At the HSE06 ΔSCF on r²SCAN geometries level, the point defect Li_{i} in monoclinic HfO2 (charge +1, atom: Hf with 7 O at 2.10 to 2.22 Å and 1 Li at 2.60 Å, 2.6 Å from the defect) (remark: such values missed their lab check, which had only other elements; the frozen core may make Hf's shifts 10 to 20% too large) shows a change in hafnium 4f binding energy from its perfect-crystal value of 0.26 eV.